compound, symmetry, case, expt., theory, remark, result
rhombohedral HgP2Ru, "R3m, rhombohedral", at 3 GPa, -, revPBE, -, density of states within about 0.2 eV of the Fermi level 0.742 states/eV per atom; mean Fermi velocity 3.964 10⁵ m/s
orthorhombic BaO6SrTa2, "Amm2, orthorhombic", on the lattice of BaSrRu2O6, -, r²SCAN, -, density of states within about 0.2 eV of the Fermi level 0.266 states/eV per atom
NiFe, R-3m, -1% uniaxial strain along [0001], "unstrained Fe0.5Ni0.5 (alloy, Fm-3m): ordered moment = 2.6 μB (for Fe, neutron diffraction and magnetometry)", GGA-PBE, -, density of states within about 0.2 eV of the Fermi level 0.844 states/eV per atom; mean Fermi velocity 3.700 10⁵ m/s; spin polarisation near the Fermi level -60.04 %; largest spin moment on one atom 2.558 μB
trigonal MoSSe3Ti, "P3m1, trigonal", on the lattice of WMoSSe3, -, LDA, doubtful, density of states within about 0.2 eV of the Fermi level 0.297 states/eV per atom
trigonal MoS3SeTa, "P3m1, trigonal", -, -, r²SCAN, -, density of states within about 0.2 eV of the Fermi level 0.406 states/eV per atom
orthorhombic B4Co2Mo, "Immm, orthorhombic", -, -, r²SCAN, -, density of states within about 0.2 eV of the Fermi level 0.257 states/eV per atom
tetragonal S5TaV, "I4mm, tetragonal", on the lattice of TaNbS5, -, LAK, -, density of states within about 0.2 eV of the Fermi level 0.625 states/eV per atom
GePb2C2Sn, P3m1, -, -, revPBE, -, density of states within about 0.2 eV of the Fermi level 0.220 states/eV per atom
tetragonal CdSe2Sn, "P4/nmm, tetragonal", -, -, rSCAN, -, density of states within about 0.2 eV of the Fermi level 0.228 states/eV per atom
orthorhombic PtRu3, "Pmm2, orthorhombic", +0.8% uniaxial strain along [010], -, GGA-PBEsol, -, "density of states within about 0.2 eV of the Fermi level 1.079 states/eV per atom; mean Fermi velocity 3.891 10⁵ m/s; energy relative to the unstrained cell 1.288 meV/atom; uniaxial stress, positive in tension 3.953 GPa"
BaCaSi4, P2/m, +2% uniaxial strain along [010], -, revTPSS, -, density of states within about 0.2 eV of the Fermi level 0.209 states/eV per atom
cubic CeF6Tl3, "Fm-3m, cubic", -, -, WC, -, density of states within about 0.2 eV of the Fermi level 0.991 states/eV per atom; spin polarisation near the Fermi level 77.44 %; largest spin moment on one atom 0.646 μB
NbTi2VSi4, Pmmm, -, -, r²SCAN, -, density of states within about 0.2 eV of the Fermi level 0.499 states/eV per atom
cubic CuRu, "Pm-3m, cubic", -, -, GGA-PBEsol, -, density of states within about 0.2 eV of the Fermi level 1.269 states/eV per atom; mean Fermi velocity 3.747 10⁵ m/s
rhombohedral AgAl2Ti, "R3m, rhombohedral", -, -, GGA-PBEsol, -, density of states within about 0.2 eV of the Fermi level 0.676 states/eV per atom; mean Fermi velocity 2.923 10⁵ m/s
orthorhombic ordered TiGa0.5Al0.5, "Cmmm, orthorhombic", "+1.5% biaxial strain in the (100) plane, other dimensions held", -, GGA-PBE, -, "density of states within about 0.2 eV of the Fermi level 0.844 states/eV per atom; mean Fermi velocity 3.237 10⁵ m/s; energy relative to the unstrained cell 5.912 meV/atom; mean in-plane stress, positive in tension 3.788 GPa"
hexagonal AgNi, "P-6m2, hexagonal", -, -, LDA (VWN), doubtful, density of states within about 0.2 eV of the Fermi level 0.988 states/eV per atom; spin polarisation near the Fermi level -34.36 %
tetragonal CuPtZr2, "P4/mmm, tetragonal", -, -, RPBE, -, density of states within about 0.2 eV of the Fermi level 0.950 states/eV per atom; mean Fermi velocity 3.480 10⁵ m/s
ordered NbS0.5Se1.5, -, "isolated sheet, on the lattice of Re2SSe3", -, LDA, -, density of states within about 0.2 eV of the Fermi level 0.969 states/eV per atom
FeMnPdNi, Pmmm, -2% uniaxial strain along [010], -, GGA-PBE, -, "density of states within about 0.2 eV of the Fermi level 1.037 states/eV per atom; mean Fermi velocity 3.144 10⁵ m/s; spin polarisation near the Fermi level -54.33 %; largest spin moment on one atom 3.463 μB; energy relative to the unstrained cell 1.373 meV/atom; uniaxial stress, positive in tension -1.613 GPa"
CsCl-type HfPt, -, -, -, LDA, -, density of states within about 0.2 eV of the Fermi level 0.779 states/eV per atom; mean Fermi velocity 6.539 10⁵ m/s
Ru2AsS, Pmm2, -, -, r²SCAN, -, density of states within about 0.2 eV of the Fermi level 0.461 states/eV per atom; mean Fermi velocity 3.942 10⁵ m/s
CuPt-ordered Ga2AsSb, R3m, -, -, GGA-PBE, doubtful, density of states within about 0.2 eV of the Fermi level 0.030 states/eV per atom
tetragonal B2CdSbSc6, "P4/mmm, tetragonal", "+3.6% uniaxial strain along [001], other dimensions held", -, GGA-PBEsol, -, "density of states within about 0.2 eV of the Fermi level 0.682 states/eV per atom; energy relative to the unstrained cell 13.44 meV/atom; uniaxial stress, positive in tension 5.978 GPa"